DFT results

Calculations on the H-transfer step from adsorbed Ir(CH2CHCH2)2 to the Ir(100) surface, Ir(CH2CHCH2)2* → Ir(CH2CHCH2)(CH2CHCH)* + H* with harmonic transition-state theory on RPBE//rev-vdW-DF2 yield a log10 of the forward rate constant in s⁻¹ (200 °C) of 9.8, a log10 of the forward rate constant in s⁻¹ (300 °C) of 10.3, a log10 of the forward rate constant in s⁻¹ (400 °C) of 10.7 and a log10 of the backward rate constant in s⁻¹ (300 °C, per site at unit coverages) of 5.0.